First-principles data

zinc-blende gallium arsenide, Ni replacing Ga (NiGa), ground-state configuration in each charge state / r2SCAN / one third of the trace of the isotropic elastic dipole tensor, Tr(P)/3, in the 0 charge state (positive if the defect expands the lattice): -3.2 eV